transition-state theory on optB88-vdW//r2SCAN+rVV10 run on amorphous Si3N4 with 4.3 NH2 and 4.3 NH per nm², carrying the product of Mo(PhEt)2 → Mo(PhEt)* + PhEt, reaction Mo(PhEt)* + H2 → Mo(H2)* + PhEt (with further changes of bonds, with the co-reactant's H-H bond parted), 1.16 nm² periodic slab, gas held at 10 Pa (remark: not checked against measurements; its edge-sharing tetrahedra may be unusually reactive; one patch of a glass that a learned potential made; other bonds change too; the precursor's own reaction is doubtful; the slab has a lower form) finished: E_a,des of the gaseous product at 250 °C (Arrhenius) = 0.55 eV, log10 k_des (k_des in s⁻¹) for the gaseous product at 250 °C = 12.1
transition-state theory on HSE06-D3(BJ)//r2SCAN+rVV10 run on amorphous SiO2 with a methylated surface, used as a model of SiOCH, having 2.8 Si-CH3 and 1.4 OH per square nanometer, reaction Ru(dmbd)(CO)3 → Ru(dmbd)(CO)2* + CO (Ru(dmbd)(CO)3 = tricarbonyl(2,3-dimethylbutadiene)ruthenium), 1.45 nm² periodic slab, gas held at 10 Pa (remark: not checked against measurements; one patch of a glass that a learned potential made; the slab may have a lower form) finished: E_a,des of the gaseous product at 250 °C (Arrhenius) = 0.29 eV, log10 k_des (k_des in s⁻¹) for the gaseous product at 250 °C = 12.7
transition-state theory on ωB97M-V//r2SCAN+rVV10 run on a-Al2O3 slab with 7.2 surface OH per nm², reaction C4H10O3P* + H2 → BuPO3H2 + H* at a full inhibitor layer of butylphosphonic acid (bound by BuPO3H2 + OH* → PC4H10O3* + H2O; 5.4 per nm²), 1.11 nm² periodic slab, gas held at 10 Pa (remark: r2SCAN+rVV10 missed its lab check on layers' densities and losses; one patch of a glass that a learned potential made; other bonds change too; the reference surface relaxed to a lower form; the slab has a lower form) finished: E_a,des of the gaseous product at 250 °C (Arrhenius) = 1.15 eV, log10 k_des (k_des in s⁻¹) for the gaseous product at 250 °C = 11.2
transition-state theory on r2SCAN+rVV10 run on a-HfO2 slab with 6.7 surface OH per nm², reaction O-H* + HfCp2Me2 → O-Hf(C5H5)2Me* + CH4 (HfCp2Me2 = bis(cyclopentadienyl)dimethylhafnium), 1.19 nm² periodic slab, gas held at 10 Pa (remark: not checked against measurements; one patch of a glass that a learned potential made) finished: E_a,des of the gaseous product at 250 °C (Arrhenius) = 0.20 eV, log10 A (s⁻¹) for desorption of the gaseous product at 250 °C = 12.9, log10 k_des (k_des in s⁻¹) for the gaseous product at 250 °C = 11.0
transition-state theory on HSE06-D3(BJ)//r2SCAN+rVV10 run on a-TiO2 slab with 4.1 surface OH per nm², reaction C5H7O2* + H* → Hacac at a full inhibitor layer of acetylacetone (enol) (bound by Hacac + OH* → C5H7O2* + H2O; 2.0 per nm²), supercell area of 1.46 nm² (remark: r2SCAN+rVV10 missed its lab check on layers' densities and losses; one patch of a glass that a learned potential made) finished: E_a,des of the gaseous product at 250 °C (Arrhenius) = 1.51 eV, log10 k_des (k_des in s⁻¹) for the gaseous product at 250 °C = 3.5
transition-state theory on r2SCAN+rVV10 run on hydroxylated monoclinic ZrO2(-111), with 4.5 bridging OH per nm², reaction [C4H10O3P]H* + Hf(NMe2)4 → [C4H10O3P]Hf(NMe2)3* + HNMe2 (Hf(NMe2)4 = tetrakis(dimethylamido)hafnium) at a full inhibitor layer of butylphosphonic acid (bound by BuPO3H2 + OH* → PC4H10O3* + H2O; 4.5 per nm²), less one molecule per cell,, 1.33 nm² cell, gas at 10 Pa (remark: not checked against measurements; a chelated product may be lower; the reference layer relaxed to a lower form; with estimated vibrations) finished: E_a,des of the gaseous product at 250 °C (Arrhenius) = 0.84 eV, log10 A (s⁻¹) for desorption of the gaseous product at 250 °C = 19.5, log10 k_des (k_des in s⁻¹) for the gaseous product at 250 °C = 11.4
transition-state theory on rev-vdW-DF2//r2SCAN+rVV10 run on TiN(111), with a full layer of O in the places of the next N, and H on one O in three, reaction OH* + AcOH → OAc* + H2O (AcOH = acetic acid), 0.93 nm² cell, gas at 10 Pa (remark: not checked against measurements) finished: E_a,des of the gaseous product at 250 °C (Arrhenius) = 0.65 eV, log10 k_des (k_des in s⁻¹) for the gaseous product at 250 °C = 9.3
transition-state theory on HSE06-D3(BJ)//r2SCAN+rVV10 run on a-Ta2O5 slab with 4.7 surface OH per nm², reaction O-H* + Ru(EtCp)2 → O-Ru(EtCp)* + EtCpH (Ru(EtCp)2 = bis(ethylcyclopentadienyl)ruthenium) at a full inhibitor layer of acetylacetone (enol) (bound by Hacac + OH* → C5H7O2* + H2O; 3.1 per nm²), less one molecule per cell,, 1.27 nm² periodic slab, gas held at 10 Pa (remark: not checked against measurements; one patch of a glass that a learned potential made; the slab has a lower form; with estimated vibrations) finished: E_a,des of the gaseous product at 250 °C (Arrhenius) = 1.18 eV, log10 k_des (k_des in s⁻¹) for the gaseous product at 250 °C = 8.2